PBEsol gives WPt6Al6 [Cm, #8] a volume of 15.9 Å³/atom.
PBEsol predicts that TiSiC2 [R3m] (-1.5% biaxial strain in the (0001) plane) has a wavenumber of the lowest-lying optical phonon at the Brillouin zone centre (negative if imaginary) of 155.4 cm^-1.